monoclinic ZrO2 (space group P21/c), Sn on Zr's site, neutral
functional: HSE
stretching force constant between Sn and O (the 6th nearest O): 0.6 eV/Å²
stretching force constant between Sn and O (the 7th nearest O): -2.4 eV/Å²